[DFT-r2SCAN] Al1 Au2 Nb1 [P4/mmm]: volume = 16.7 A^3/atom
[DFT-r2SCAN] Y6Ir2O [P21/c]: shear modulus μ = 28.6 GPa, elastic modulus (E) = 76.2 GPa, Poisson's coefficient ν = 0.33, ρ = 7.31 g/cm3, incompressibility K = 75.3 GPa, universal elastic anisotropy index = 0.69
[DFT-r2SCAN] AgMnIrO6 [P-31c]: log-log slope of magnetic moment versus volume = 0.52, incompressibility K = 91.3 GPa
[DFT-r2SCAN] Ca1 Pd1 Sr2 [Pnma]: plasma energy = 2.28 eV, RMS Fermi velocity = 3.47 ×10⁵ m/s, interconnect figure of merit ρλ = 34.9 ×10⁻¹⁶ Ω m², min. plasma freq. = 1.81 eV, maximum plasma energy ħω_p = 2.57 eV, ρλ product along the best axis = 28.8 ×10⁻¹⁶ Ω m²